DFT results

At the ωB97M-V//ωB97X-D3(BJ) level, the gas-phase dissociative electron attachment e⁻ + PH2(NEt2) → PH2⁻ + NEt2 (remark: not checked against measurements) shows a minimum energy thermochemically required for the reaction at 0 K of 1.54 eV.
According to CCSD(T)//ωB97X-D3(BJ), gas-phase ion-pair production with cation rearrangement (e⁻ + Si(O)HBr → Si(O)H⁺ + Br⁻ + e⁻) (remark: not checked against measurements) has a minimum energy thermochemically required for the reaction at 0 K of 6.73 eV.
At the CCSD(T)//ωB97X-D3(BJ) level, the gas-phase dissociative ionization e⁻ + Hacac → CH3C(O)CHC(CH2)OH⁺ (rearranged) + H + 2 e⁻ (parent molecule: acetylacetone (enol)) shows a minimum energy thermochemically required for the reaction at 0 K of 12.43 eV.
According to CCSD(T)//ωB97X-D3(BJ), the gas-phase dissociative electron attachment e⁻ + ZnMe(NEtMe) → ZnMe + NEtMe⁻ (remark: not checked against measurements) has a minimum energy thermochemically required for the reaction at 0 K of 2.63 eV.
According to r2SCAN-D4//ωB97X-D3(BJ), the gas-phase dissociative electron attachment e⁻ + LaCl3(NCMe) → LaCl3⁻ + MeCN (NCMe: acetonitrile) (remark: not checked against measurements) has a minimum energy thermochemically required for the reaction at 0 K of -0.37 eV.
At the B2GP-PLYP-D3(BJ)//ωB97X-D3(BJ) level, dissociative ionization of gas-phase RuF₃ by electron impact to give RuF₂⁺ + F + 2e⁻ (remark: not checked against measurements) shows a minimum energy thermochemically required for the reaction at 0 K of 13.51 eV.
According to PBE0-D3(BJ)//ωB97X-D3(BJ), the gas-phase ion-pair formation e⁻ + Hf(NH2)2(NMe2) → Hf(NH2)2⁺ + NMe2⁻ + e⁻ (remark: not checked against measurements) has a minimum energy thermochemically required for the reaction at 0 K of 9.56 eV.
According to CCSD(T)//ωB97X-D3(BJ), the gas-phase DEA reaction SnH₂Br₂ + e⁻ → SnH₂Br + Br⁻ (remark: not checked against measurements) has a minimum energy thermochemically required for the reaction at 0 K of 0.05 eV.
According to r2SCAN-D4//ωB97X-D3(BJ), the gas-phase dissociative ionization e⁻ + EtCOMe → CH3C(O)CH2 + CH3⁺ + 2 e⁻ (parent molecule: 2-butanone) has a minimum energy thermochemically required for the reaction at 0 K of 13.35 eV.
At the ωB97M-V//ωB97X-D3(BJ) level, the gas-phase dissociative electron attachment e⁻ + GeEtCl2 → GeCl2 + C2H5⁻ (remark: not checked against measurements) shows a minimum energy thermochemically required for the reaction at 0 K of 1.36 eV.
At the r2SCAN-D4//ωB97X-D3(BJ) level, the gas-phase dissociative electron attachment e⁻ + ZnEt2(NHMe2) → ZnEt(NHMe2)⁻ (as loosely held pieces) + C2H5 (remark: not checked against measurements) shows a minimum energy thermochemically required for the reaction at 0 K of 2.08 eV.
At the ωB97M-V//ωB97X-D3(BJ) level, the gas-phase DEA reaction IrFCl₃ + e⁻ → IrFCl₂ + Cl⁻ (remark: not checked against measurements) shows a minimum energy thermochemically required for the reaction at 0 K of -1.32 eV.
At the PBE0-D3(BJ)//ωB97X-D3(BJ) level, the gas-phase dissociative electron attachment e⁻ + Mg(OH)(OEt) → Mg(OH)⁻ + OEt (remark: not checked against measurements; a structure keeps a stray imaginary mode) shows a minimum energy thermochemically required for the reaction at 0 K of 2.63 eV.
At the B2GP-PLYP-D3(BJ)//ωB97X-D3(BJ) level, the gas-phase dissociative ionization e⁻ + SiH3Me → SiH2Me⁺ + H + 2 e⁻ (remark: not checked against measurements) shows a minimum energy thermochemically required for the reaction at 0 K of 11.13 eV.
At the B2GP-PLYP-D3(BJ)//ωB97X-D3(BJ) level, the gas-phase dissociative electron attachment e⁻ + PdCp(allyl) → PdCp⁻ (rearranged) + allyl (remark: not checked against measurements) shows a minimum energy thermochemically required for the reaction at 0 K of 1.84 eV.
At the ωB97M-V//ωB97X-D3(BJ) level, the gas-phase dissociative ionization e⁻ + HfPh(OMe)3 → HfPh(OMe)2 + OCH3⁺ (rearranged) + 2 e⁻ (remark: not checked against measurements) shows a minimum energy thermochemically required for the reaction at 0 K of 12.52 eV.